The (102) face of orthorhombic Co6Ge2B (No. 38) was studied in DFT-r2SCAN, where its r2SCAN E_ads(H2O, molecular) equals -0.47 eV.
Within r2SCAN+rVV10, TlLaHfO4 (P4/nmm) is found to have an average volume per atom of 15.8 Å^3/atom.
orthorhombic BiBr2F (No. 71) was studied in r2SCAN+D4, where its rigidity modulus equals 13 GPa and its E-modulus equals 32 GPa.
hexagonal TiPtGa (No. 194) was studied in DFT-r2SCAN, where its largest local moment equals 0.42 μB, its saturation magnetic polarisation J_s equals 0.00 T, its absolute value of the spin polarization at E_F equals 0.00 % and its E(lowest non-FM order) − E(FM) equals -5 meV per magnetic atom.
Within r2SCAN+rVV10, with faces that a learned potential relaxed and DFT didn't, orthorhombic LiZn3Ga (No. 63) is found to have a formation energy of a 5 nm nanoparticle from MLIP-relaxed slabs (no DFT relaxation) of -0.009 eV atom⁻¹.
The (201) face of monoclinic Ag2VO2(PO4) (No. 12) was studied in DFT-r2SCAN, where its ionization energy equals 6.68 eV.
Within DFT-r2SCAN, the (112) face of orthorhombic Ba2YGaTe5 (No. 36) is found to have an E_surf of 0.45 J m-2.
Within DFT-r2SCAN, La2Mg2GeO7 (P-421m) is found to have a rigidity modulus of 47 GPa and an E-modulus of 124 GPa.
Within DFT-r2SCAN, tetragonal TiTa2N (No. 129) is found to have an enthalpy of formation of -0.88 eV atom⁻¹.
Ti5Ga4 (P63/mcm) was studied in DFT-r2SCAN, where its enthalpy of formation equals -0.50 eV atom⁻¹.
Pb4Sn11VTe16 (Cm) was studied in r2SCAN+rVV10, where its rigidity modulus equals 24 GPa and its E-modulus equals 59 GPa.
Within DFT-r2SCAN, Cd3ZnS4 (P-43m) is found to have an average volume per atom of 23.8 Å^3/atom.
Within DFT-r2SCAN, orthorhombic Mn5Ga3 (No. 65) is found to have a net spin moment of 0.00 μB per atom.
A neutral Cu vacancy defect in orthorhombic CuSbSe (No. 31) was studied in DFT-r2SCAN, where its change in total cell magnetization due to one vacancy equals 0.00 μB.
Within DFT-HSE06, rhombohedral NiGeO3 (No. 148) is found to have an enthalpy of formation of -1.63 eV atom⁻¹.
Within DD-r2SCANH with spin-orbit coupling, AuI (P42/ncm) is found to have a theoretical band-gap energy of 2.26 eV.